Calculated properties

| compound | case | method | remark | electron energy at the peak of the ionization cross section [eV] |
|---|---|---|---|---|
| gaseous TeMe(NiPr2) | name: (diisopropylamido)(methyl)tellurium | binary-encounter-Bethe (BEB) theory on Hartree-Fock orbitals with an ωB97M-V threshold | not checked against measurements | 70 |
| gaseous ZnEtI | name: ethyliodozinc | binary-encounter-Bethe (BEB) theory on G0W0 levels//ωB97X-D3(BJ) | not checked against measurements | 66 |
| gaseous GaI2 | name: gallium diiodide | binary-encounter-Bethe (BEB) theory on G0W0 levels//ωB97X-D3(BJ) | not checked against measurements | 54 |
| gaseous GeMe2F2 | name: difluorodimethylgermane | binary-encounter-Bethe (BEB) theory on G0W0 levels//ωB97X-D3(BJ) | not checked against measurements | 88 |